Formula	Symmetry	Functional	Result
PrGa6	P4/nbm	r2SCAN	mean atoms-in-molecules (AIM) basin volume for Pr 21.7 Å3; mean atoms-in-molecules (AIM) basin volume for Ga 19.6 Å3
Cs4MnSb2Br12	R-3m	r²SCAN+U+rVV10	mean atoms-in-molecules (AIM) basin volume for Cs 39.3 Å3; mean atoms-in-molecules (AIM) basin volume for Mn 11.9 Å3; mean atoms-in-molecules (AIM) basin volume for Sb 20.2 Å3; mean atoms-in-molecules (AIM) basin volume for Br 38.3 Å3
NH<sub>4</sub>BeF<sub>3</sub>	P2<sub>1</sub>/c	r²SCAN+rVV10	mean atoms-in-molecules (AIM) basin volume for N 15.9 Å3; mean atoms-in-molecules (AIM) basin volume for H 2.5 Å3; mean atoms-in-molecules (AIM) basin volume for Be 1.3 Å3; mean atoms-in-molecules (AIM) basin volume for F 16.2 Å3
TlGdZnSe3	Cmcm	r²SCAN+rVV10	mean atoms-in-molecules (AIM) basin volume for Tl 30.2 Å3; mean atoms-in-molecules (AIM) basin volume for Gd 17.1 Å3; mean atoms-in-molecules (AIM) basin volume for Zn 13.9 Å3; mean atoms-in-molecules (AIM) basin volume for Se 33.3 Å3
LiSrSeCl	R-3m	r²SCAN+rVV10	mean atoms-in-molecules (AIM) basin volume for Li 4.0 Å3; mean atoms-in-molecules (AIM) basin volume for Sr 18.9 Å3; mean atoms-in-molecules (AIM) basin volume for Se 45.1 Å3; mean atoms-in-molecules (AIM) basin volume for Cl 33.1 Å3
Sr<sub>2</sub>TiNbO<sub>6</sub>	C2/m	r²SCAN+U	mean atoms-in-molecules (AIM) basin volume for Sr 15.9 Å3; mean atoms-in-molecules (AIM) basin volume for Ti 7.0 Å3; mean atoms-in-molecules (AIM) basin volume for Nb 9.2 Å3; mean atoms-in-molecules (AIM) basin volume for O 12.9 Å3
Fr2LiVS4	Fddd	r²SCAN+rVV10	mean atoms-in-molecules (AIM) basin volume for Fr 43.1 Å3; mean atoms-in-molecules (AIM) basin volume for Li 3.5 Å3; mean atoms-in-molecules (AIM) basin volume for V 9.6 Å3; mean atoms-in-molecules (AIM) basin volume for S 37.2 Å3
ZrAgAu6	C2/m	r2SCAN	mean atoms-in-molecules (AIM) basin volume for Zr 12.8 Å3; mean atoms-in-molecules (AIM) basin volume for Ag 15.6 Å3; mean atoms-in-molecules (AIM) basin volume for Au 19.1 Å3
Sc<sub>6</sub>HfS<sub>8</sub>	Fm-3m	r2SCAN	mean atoms-in-molecules (AIM) basin volume for Sc 10.5 Å3; mean atoms-in-molecules (AIM) basin volume for Hf 13.1 Å3; mean atoms-in-molecules (AIM) basin volume for S 25.3 Å3
La<sub>6</sub>AsS<sub>5</sub>	C2/m	r²SCAN+rVV10	mean atoms-in-molecules (AIM) basin volume for La 22.7 Å3; mean atoms-in-molecules (AIM) basin volume for As 33.2 Å3; mean atoms-in-molecules (AIM) basin volume for S 28.4 Å3
IrPd2Ga8	C2/m	r2SCAN	mean atoms-in-molecules (AIM) basin volume for Ir 22.1 Å3; mean atoms-in-molecules (AIM) basin volume for Pd 18.7 Å3; mean atoms-in-molecules (AIM) basin volume for Ga 15.1 Å3
Y<sub>5</sub>ZnSe<sub>4</sub>	I4/m	r2SCAN	mean atoms-in-molecules (AIM) basin volume for Y 16.5 Å3; mean atoms-in-molecules (AIM) basin volume for Zn 33.1 Å3; mean atoms-in-molecules (AIM) basin volume for Se 31.9 Å3
InRuI6	C2	r²SCAN+rVV10	mean atoms-in-molecules (AIM) basin volume for In 17.8 Å3; mean atoms-in-molecules (AIM) basin volume for Ru 16.5 Å3; mean atoms-in-molecules (AIM) basin volume for I 42.5 Å3
FrAsH	C2/m	r²SCAN+rVV10	mean atoms-in-molecules (AIM) basin volume for Fr 42.3 Å3; mean atoms-in-molecules (AIM) basin volume for As 34.7 Å3; mean atoms-in-molecules (AIM) basin volume for H 10.3 Å3
KHSeO<sub>3</sub>	P-1	r2SCAN	mean atoms-in-molecules (AIM) basin volume for K 19.3 Å3; mean atoms-in-molecules (AIM) basin volume for H 1.6 Å3; mean atoms-in-molecules (AIM) basin volume for Se 15.6 Å3; mean atoms-in-molecules (AIM) basin volume for O 16.3 Å3
IrPtGe<sub>4</sub>	I4<sub>1</sub>/amd	r2SCAN	mean atoms-in-molecules (AIM) basin volume for Ir 21.2 Å3; mean atoms-in-molecules (AIM) basin volume for Pt 21.7 Å3; mean atoms-in-molecules (AIM) basin volume for Ge 15.7 Å3